Crystal  Space group  Case  Functional  Remark  Result  observed
lithium silver chloride (Li₂AgCl₃)  Immm  biaxially strained by +0.8% in the (100) plane  r²SCAN+D3(BJ)  -  reciprocal of the direction-averaged inverse hole effective mass 1.323 m_e  -
ordered Sc₀.₂Ga₀.₄Al₀.₄N  R3m  at p = 2.5 GPa  SCAN  -  reciprocal of the direction-averaged inverse hole effective mass 0.674 m_e  -
lithium gallium oxide (LiGaO₂)  P4/mmm  uniaxial strain ∥ [001]: +0.8%  PW91  -  reciprocal of the direction-averaged inverse hole effective mass 1.169 m_e  -
magnesium tin oxide (MgSn₅O₆)  P4mm  biaxially strained by -1.5% in the (001) plane  r²SCAN+rVV10  doubtful: the gap is so narrow that the bands may be inverted  reciprocal of the direction-averaged inverse hole effective mass 1.109 m_e  -
vacancy-ordered double perovskite Cs₂PtCl₆  Fm3̄m  -  SCAN  -  reciprocal of the direction-averaged inverse hole effective mass 3.529 m_e  -
cesium tantalum oxide (Cs₃TaO₈)  I4̄2m  biaxially strained by +1.5% in the (110) plane  r2SCAN  doubtful  reciprocal of the direction-averaged inverse hole effective mass 4.548 m_e  -
LiGeH3O3  Pna21  -  PBE+D3(BJ)  -  reciprocal of the direction-averaged inverse hole effective mass 2.815 m_e  -
SnSi4C5  P3m1  -2% uniaxial strain along [1-100]  optB88-vdW  -  reciprocal of the direction-averaged inverse hole effective mass 0.596 m_e  -
NaNbO₂S  P4/mmm  at p = 5 GPa  BLYP  doubtful  reciprocal of the direction-averaged inverse hole effective mass 0.397 m_e  -
ScInAl2O6  R3  -4.5% uniaxial strain along [0001]  WC  -  reciprocal of the direction-averaged inverse hole effective mass 0.878 m_e  -
ordered Sn₀.₂Ge₀.₁Si₀.₇  Cm  -  GLLB-SC  -  reciprocal of the direction-averaged inverse hole effective mass 0.176 m_e  -
yttrium niobium oxide (YNbO₄)  P4̄m2  -  PBEsol  -  reciprocal of the direction-averaged inverse hole effective mass 1.366 m_e  -
mercury selenide (HgSe)  P3₂21  -  LDA  -  reciprocal of the direction-averaged inverse hole effective mass 0.495 m_e  HgSe (zinc blende, F-43m): hole mass 0.78 m_e (single value)
MgGeN2  P3m1  -  SCAN  doubtful: the gap is so narrow that the bands may be inverted  reciprocal of the direction-averaged inverse hole effective mass 0.400 m_e  -
33R-SiC  R3m  -2% uniaxial strain along [1-100]  LDA  -  reciprocal of the direction-averaged inverse hole effective mass 0.679 m_e; E_strained − E_unstrained 6.221 meV atom⁻¹; uniaxial stress (+ tensile, − compressive) -9.716 GPa  SiC (6H, P63mc): hole mass 1 m_e (p-type, Hall measurements)
Na₂BiSbO₆  R3  biaxially strained by -1% in the (0001) plane  PBE  doubtful  reciprocal of the direction-averaged inverse hole effective mass 7.001 m_e  -